Crystal & Symmetry & System & observed & Method & Remark & Result \\
\hline
HfSTe & P3m1, #156 & two-dimensional (2D) nanosheet, 2-layer slab & - & TM & - & work function 4.65 eV \\
Sr2CuNi3Sb4 & C222, #21 & - & - & HISS & - & density of states within about 0.4 eV of the Fermi level 0.358 states/eV per atom \\
ordered Cd0.75Zn0.25S0.25Te0.75 & Amm2, #38 & point defect Zn_{Cd}^× (next to 1 S and 3 Te), relative to the pure elements, supercell of 32 atoms & - & DFT (PBEsol) & - & formation energy -0.01 eV \\
IrNiGe2Si2 & R-3m, #166 & point defect Bi_{Ge}, substitution level 1/8 & - & hybrid DFT (HSE06) & - & density of states within about 0.4 eV of the Fermi level 0.213 states/eV per atom \\
Zr3NbC2N2(11-20) slab & P-6m2, #187 & 4.8 Å thick & - & HISS & - & density of states within about 0.2 eV of the Fermi level 0.510 states/eV per atom \\
In2GaN3 & Cc, #9 & point defect O_{i}^×, relative to the pure elements, supercell of 36 atoms & - & vdW-DF2 & doubtful: it includes the strain energy of another functional's geometry & formation energy 1.58 eV \\
Sn2Ge5Si5 & P-4m2, #115 & point defect Ga_{Sn}, substitution level 1/4 & - & DFT (r2SCAN) & - & lattice constant a 4.003 Å; lattice constant c 17.22 Å; mean distance from the doped site to its 4 nearest neighbours 2.409 Å; change in volume per atom -2.042 % \\
Sc4IrCu2Zn(10-10) slab & R-3m, #166 & 4.0 Å thick & - & N12 & - & calculated band gap 0.00 eV \\
NbRh & P4/mmm, #123 & - & - & TPSS & - & density of states within about 0.4 eV of the Fermi level 0.851 states/eV per atom \\
cinnabar-type HgSe & P3221, #154 & point defect Na_{Hg}, substitution level 1/12 & undoped HgSe (F-43m): band gap 0.0 eV (zero-gap material) & hybrid DFT (HSE06) & - & calculated widest gap near the Fermi level 1.471 eV; calculated gap between filled and empty levels 0.000 eV \\
ordered Hg0.5Zn0.5Se0.25Te0.75(11-20) slab & P3m1, #156 & 6.6 Å thick & - & hybrid DFT (HSE06) & doubtful: it includes the strain energy of another functional's geometry & surface energy 0.17 J/m2 \\
Ta3W2Ru & P4/mmm & (110) surface, 4.5 Å film & - & HSEsol & doubtful: it includes the strain energy of another functional's geometry & surface energy 3.35 J/m2 \\
HgZnTe2 & Pmn21 & (100) surface, 4.4 Å film & - & DFT (PBEsol) & - & ionization energy 5.20 eV \\
Ni2AlSi3 & C2221, #20 & - & - & SevenNet-l3i5 (machine-learned potential) & - & formation energy -0.43 eV/atom \\
BaMoSbO6 & P312, #149 & point defect Sb_{i}^×, relative to the pure elements, supercell of 27 atoms & - & hybrid DFT (HSE06) & doubtful: it includes the strain energy of another functional's geometry & formation energy 4.03 eV \\
ordered Si0.5Ge0.25Sn0.25(100) slab & P2/m, #10 & H-passivated thin film, t = 20.0 Å & - & DFT (PBEsol) & - & electron affinity 3.89 eV \\
ordered SnGe0.5Si1.5N4 & Cm, #8 & point defect C_{N} (site 1 of 6), substitution level 1/16 & - & TM & - & net spin moment of the cell 0.999 μB; largest spin moment on one atom 0.255 μB \\
CaNi3Sb2 & C2/m & (100) surface, 21.3 Å film & - & DFT (r2SCAN) & - & density of states within about 0.2 eV of the Fermi level 0.666 states/eV per atom \\
SrBi2O4 & C2/m & H substituting for O (site 3 of 4), 1 in 16 & - & DFT (PBEsol) & doubtful: it includes the strain energy of another functional's geometry & substitution energy 3.56 eV \\
Sr3Pd7Si2 & C2/m & neutral Sr interstitial, 36-atom cell, from the pure elements & - & hybrid DFT (HSE06) & doubtful: it includes the strain energy of another functional's geometry & formation energy 4.80 eV \\
Co2HfSi2 & I4/mmm, #139 & point defect Mn_{Co}, substitution level 1/10 & - & mBEEF & doubtful: it includes the strain energy of another functional's geometry & substitution energy 1.08 eV \\
TaWSSe3 & P-6m2, #187 & point defect Nb_{Ta}, substitution level 1/6 & - & rVV10 & - & density of states within about 0.4 eV of the Fermi level 0.434 states/eV per atom \\
Fe4Ir(110) slab & I4/m, #87 & 4.6 Å thick & - & DFT (r2SCAN) & - & work function 3.94 eV \\
Ir4PtAl5(110) slab & P4/mmm, #123 & 4.1 Å thick & - & DFT (PBEsol) & - & work function 5.08 eV \\
InGaNAs(11-20) slab & R3m, #160 & 5.6 Å thick & - & DFT (LDA) & - & ionization energy 4.99 eV \\
CoAsO4 & C2/m, #12 & - & - & r²SCAN+D3(BJ) & doubtful & hole mass (harmonic mean over directions) 4.154 m_e \\
BaIr4Ge6 & I-42m, #121 & point defect V_{Ge}^× (site 2 of 2), 33-atom supercell & - & DFT (PBEsol) & - & density of states within about 0.4 eV of the Fermi level 0.273 states/eV per atom \\
Ca2Cu3Ga2 & C2/m & Zn substituting for Ga, 1 in 8 & - & optB88-vdW & - & density of states within about 0.4 eV of the Fermi level 0.473 states/eV per atom \\
CoPdGe4 & R-3m, #166 & point defect Ru_{Co}, substitution level 1/4 & - & MACE-MPA-0 (machine-learned potential) & - & substitution energy 0.15 eV \\
Ba3GeO & Pnma & (001) surface, 11.2 Å film & - & r²SCAN+D3(BJ) & - & surface energy 0.58 J/m2 \\
Y2Cr2CSi2 & C2/m, #12 & point defect Cr_{Y}^×, 28-atom supercell & - & DFT (PBEsol) & - & density of states within about 0.4 eV of the Fermi level 0.577 states/eV per atom; spin polarisation near the Fermi level 13.18 %; net spin moment of the cell 3.103 μB; largest spin moment on one atom 2.568 μB \\
Ti2IrCo & R-3m, #166 & point defect Au_{Co}, substitution level 1/8 & - & PBEsol+DMFT & - & largest lasting moment of a d shell in the paramagnet 0.929 μB; largest instantaneous moment of a d shell 1.606 μB \\